orthorhombic PbSnSeTe (Pmm2) by SCAN => volume per atom 31 A^3/atom
tetragonal Ca4PbO5 (I4/m) by GGA-PBEsol => volume per atom 14 A^3/atom